Computed values

DFT-r2SCAN predicts that MgAl2O4 (Pmn21) has a ΔHf of -3.11 eV per atom. When MgAl2O4 (Fd-3m) is measured, the formation enthalpy is -2299.1 kJ/mol, or -3.4041 eV/atom (298.15 K, oxide melt solution calorimetry).